We ran HSE06+D3 on a free-standing 2D crystal of Ga2Se5 (C2/m) (1 monolayer) and found that its electron affinity is 3.65 eV. When SnAg12GeS2O16 (I-4m2) is calculated with r2SCAN meta-GGA, the energy of mixing from Ag6GeSO8 and Ag6SnSO8 in the I41/amd structure is 0.398 meV/atom. When NiRuMo2 (100) (I4/mmm) (3.8-Å-thick slab) is calculated with HSE06 hybrid DFT (remark: doubtful: it includes the strain energy of another functional's geometry), the surface energy is 2.89 J/m2. When a Hg dopant on a Zn site (Hg(Zn)) (site 6 of 8) in ordered ZnS0.625Te0.375 (P3m1) (1/32 substitution) is calculated with B3LYP, the theoretical widest gap near the Fermi level is 1.345 eV and the theoretical gap between filled and empty levels is 1.345 eV. We ran r2SCAN meta-GGA on In2Sc3Te6 (C2/m) and found that its density of states within about 0.4 eV of the Fermi level is 0.253 states/eV per atom. When Ta3VTi2Ge3 (Amm2) is calculated with DFT (PBEsol), the volume is 15.7 Å³/atom. When Pd substituting for Be in orthorhombic BeSiN2 (Pna21) (1 in 8) is calculated with r2SCAN+D3(BJ)-ATM, the substitution energy is 6.93 eV. When Ga3AlIr2Zr2 (Cm) is calculated with r2SCAN meta-GGA, the density of states within about 0.4 eV of the Fermi level is 0.426 states/eV per atom and the energy of mixing from ZrIrGa2 and ZrIrAl2 in the Cmcm structure is -2.864 meV/atom.